Calculated properties

Task: estimate the DFT-PBE result for Hf1 O6 Ti2 (space group C2) (remark: doubtful: it includes the strain energy of another functional's geometry).
Answer: ΔE_f -3.1 eV per atom